{"compound": "alpha-lanthanum metaborate", "system": "In dopant on a B site (In_B) (3-fold site), site fraction 1/12", "method": "hybrid DFT (HSE06)", "substitution energy [eV]": 4.4}